Simulation summary

bare Si(001)-2×1 surface, reaction SiH2Cl2(g) → SiHCl2* + H* (dissociative adsorption) at the two atoms of one dimer (bare Si and bare Si), 2.36 nm² surface cell by r2SCAN+rVV10 (remark: this method missed its lab check on barriers) -> activation barrier (from the adsorbed state) 0.16 eV, transition-state energy (relative to the separated reactants) -0.25 eV, reverse barrier 2.14 eV, overall barrier (largest rise from any state to a later one) 0.16 eV